Calculated properties

[rev-vdW-DF2] SiCH3 adsorbed on Si-terminated NbSi2(10-12) precovered with 9.8 C per nm², 1.53 nm² cell (remark: this method missed its lab check on clean surfaces; the surface itself rearranges; the layer rearranges into a lower form than its reference; the search may have missed a lower arrangement of the layer; may include a further rebuilding of the surface; the layer is metastable): E_f [CH4(g)/SiH4(g)/H2(g) reference] = 0.79 eV, change in E_ads with respect to the pristine surface (positive = less strongly bound) = 1.44 eV
[HISS] an interstitial O2 molecule in amorphous Ga-Zn oxide (Ga:Zn = 2:1), at a site beside a void where it rests at charge 0 as a triplet O2 molecule, with O bonded to no metal, and O bonded to no metal, Fermi level at the conduction band minimum, against O2 gas (remark: a learned potential made the glass; not checked against measurements, and a related check on crystals missed; without dispersion; one site in one model): ΔE_f (charge 0) = 0.30 eV, ΔE_f (charge -1) = -0.27 eV, ΔE_f (charge -2) = -1.87 eV
[optB88-vdW//rev-vdW-DF2] CH2OH adsorbed on Ir(111) precovered with 1.9 hfac per nm², 1.61 nm² cell, hfac: hexafluoroacetylacetonate (remark: the same calculation in rev-vdW-DF2 missed its lab check on clean surfaces): E_f [CH4(g)/H2O(g)/H2(g) reference] = 0.73 eV
[HISS] H-occupied O vacancy in amorphous Ga-Sn oxide with Ga:Sn = 1:1, mean over sites, Fermi level at the conduction band minimum, against ½O2 and ½H2 (remark: a learned potential made the glass; not checked against measurements): ΔE_f (charge +1) = 3.89 eV
[optB88-vdW//rev-vdW-DF2] BCl2 adsorbed on the Rh (100) facet (remark: the same calculation in rev-vdW-DF2 missed its lab check; some starts fell apart, so it may be short-lived): E_f [HCl(g)/BH3(g)/H2(g) reference] = -3.43 eV
[HSE06 hybrid DFT] Ga vacancy near the Al2O3/Ga-terminated GaAs(001) interface, 3.2 Å into the GaAs from interface 1, the upper cation-terminated (001) face of GaAs against Al2O3, at a site bonded to 4 As, Fermi level at the VBM of GaAs, against α-Ga (remark: one site in one model; includes a wider rearrangement of the stack; a hybrid's energy for a metal is a doubtful reference; not checked against measurements): ΔE_f, charge state -1 = 3.45 eV
[HISS] Cl interstitial defect in amorphous In2O3, at a site where it rests at charge -1 as a chloride ion, with Cl bonded to In at 2.46 Å, In at 2.93 Å, Fermi level at the conduction band minimum, against ½Cl2 (remark: a learned potential made the glass; not checked against measurements; one site in one model; includes a lasting rearrangement of the glass): ΔE_f (charge -1) = -0.66 eV
[HISS] Cl on O's site in amorphous In-Ga-Zn oxide (In:Ga:Zn = 4:2:3), at an O site originally bonded to In at 2.10 Å, In at 2.11 Å, In at 2.18 Å, Fermi level at the conduction band minimum, against ½Cl2 and ½O2 (remark: a learned potential made the glass; not checked against measurements; one site in one model; may include the glass's own relaxation): ΔE_f (charge -1) = 2.23 eV